Formula & System & Theory & min. W-W bond distance [Å] & Largest bonded W–W distance [Å] & W–C bond length to the adsorbate [Å] \\
\hline
pristine tungsten (110) substrate & surface W atom (bonded to 10 W, and to C of the adsorbate; level with the adsorbate-free surface's top heavy atom) beside intact adsorbed 1,2,4-triazole, adsorbed at a surface density of 0.88 × 10¹⁴ per cm² & r2SCAN+rVV10 & 2.69 & 3.18 & 2.38 \\